DFT results

Calculations on an In atom (bonded to 6 O; 3.67 Å from the defect) at an O vacancy holding one H (charge +1; as H on metal; the missing O was bonded to 2 In, 1 Ga and 1 Zn; nearest metals Ga at 1.9 Å, Zn at 2.5 Å, In at 2.7 Å, In at 3.1 Å and In at 3.6 Å) in non-crystalline In–Ga–Zn oxide with [In]:[Ga]:[Zn] = 3:2:1 with r²SCAN (remark: such values missed their lab check, which had only other elements; a learned potential made the glass) yield a ¹¹⁵In quadrupole coupling C_Q (eQV_zz/h) of 199 MHz and a ηQ of 0.52.

Calculations on Y-doped polar orthorhombic ZrO2 (Pca2₁) with Y on 6.25% of cation sites and charge-compensating vacancies on 1.56% of O sites ((111) film at 0% biaxial strain, one quasi-random Zr30Y2O63 cell, uniform polarization reversal through the tetragonal structure) with r2SCAN+rVV10 (remark: this method missed its lab check; real films switch at far lower fields) yield an Ec (intrinsic, max. path slope, forward) of 7.5 MV/cm and an Ec,int from the path's maximum slope, backward direction of 5.9 MV/cm.

Calculations on monolayer penta-PdS2 (free-standing) containing Rh_Pd with dielectric-dependent range-separated hybrid r2SCAN (remark: such values missed their lab check) yield a trap level Et − Ev (0/-1) of 1.91 eV, a trap depth Ec − Et (0/-1) of 0.85 eV and a vacuum-referenced (0/-1) charge transition level of -4.62 eV.

With one-shot HSE06 on r2SCAN+rVV10 orbitals and geometries, we obtain for an unsupported 6-cation-layer HfO2 (100) slab cleaved from the monoclinic P21/c phase (with 2 NH3 taken up on each face per 27 Å² cell) (remark: this method missed its lab check; sensitive to the arrangement of H; the k-mesh can miss a band edge) a depth of the bulk valence band maximum below the average of the two surface vacuum levels of 5.18 eV.

Calculations on a Ga atom (bonded to 5 O; 2.88 Å from the defect) at interstitial H (charge -1; as H on metal; nearest metals Ga at 1.8 Å, In at 2.0 Å, Ga at 2.9 Å, In at 2.9 Å and In at 3.0 Å) in amorphous InGaZnO4 with LAK on r2SCAN geometries (remark: such values missed their lab check; a learned potential made the glass; usually not the lowest form at this charge; the sign means little, as η is near 1) yield a quadrupole interaction constant C_Q of the ⁷¹Ga nucleus of 17.9 MHz.

With PBE0-D3(BJ), we obtain for the gas-phase reaction V(NtBu)(OiPr)3 → V(NtBu)(OH)(OiPr)2 + propene an absolute wavenumber of the transition state's imaginary normal mode of 1565 cm-1, a C···H separation in the TS structure for the bond undergoing scission of 1.287 Å, an O···C separation in the TS structure for the bond undergoing scission of 2.085 Å and a d(O-H) of the forming bond in the transition state of 1.380 Å.

With rev-vdW-DF2//r2SCAN+rVV10, we obtain for methoxo(methyl)bis(methylcyclopentadienyl)hafnium adsorbed on a full inhibitor layer of butanethiol (bound by BuSH → C4H9S* + ½ H2; 6.1 per nm²), less one molecule per cell, on Cu (111), bare (1.48 nm² cell) (remark: not checked against measurements) a molecular adsorption energy (negative if bound) of -0.59 eV.

Calculations on the reaction (Cp)* → CHCHCHCHCH* on Si-terminated CoSi2(111) with r2SCAN+rVV10//rev-vdW-DF2 (remark: not checked against measurements) yield a reaction energy with each species adsorbed separately of -0.16 eV.